Calculated properties

crystal	case	functional	remark	result
non-crystalline In-Ga oxide of metal composition In:Ga = 1:2	24 In atoms, undefected host, quenched structure no. 3	LAK on r2SCAN geometries	such values missed their lab check, which had only other elements; a learned potential made the glass	mean abs(C_Q) of In-115 over all sites 223 MHz; magnitude of the ¹¹⁵In quadrupole coupling constant C_Q averaged over the 9 atoms with 5 O nearest neighbors 222 MHz; magnitude of the ¹¹⁵In quadrupole coupling constant C_Q averaged over the 14 atoms with 6 O nearest neighbors 231 MHz
In-Ga-Zn oxide (amorphous, 10:1:1 metal atomic ratio)	60 In atoms, undefected host, quenched structure no. 7	LAK on r2SCAN geometries	such values missed their lab check, which had only other elements; a learned potential made the glass	mean abs(C_Q) of In-115 over all sites 211 MHz; magnitude of the ¹¹⁵In quadrupole coupling constant C_Q averaged over the 31 atoms with 5 O nearest neighbors 214 MHz; magnitude of the ¹¹⁵In quadrupole coupling constant C_Q averaged over the 29 atoms with 6 O nearest neighbors 208 MHz